Calculated properties

Calculations on a neutral missing indium atom (v(In)) (site 2 of 2) in trigonal La9In3C2 [No. 164] (relative to the pure elements, supercell of 28 atoms) with r2SCAN yield a formation energy of 2.9 eV.